First-principles data

At the r2SCAN+rVV10 level, Cs2AuF (Cmcm) shows a K_0 of 17 GPa.
At the r2SCAN+rVV10 level, ordered Hg₀.₂Zn₀.₈Te (I4̄, #82) shows a calculated E_gap of 1.31 eV.